First-principles data

[DD-PBE0] H interstitial in amorphous In-Ga-Zn-O (In:Ga:Zn = 1:2:1), Fermi energy at EC, chemical potential set by ½H2 (remark: a learned potential made the glass; the activation energy is too high, to judge by measurements): spread (σ) between samples of the lowest formation energy plus long-range migration barrier, charge +1 = 0.16 eV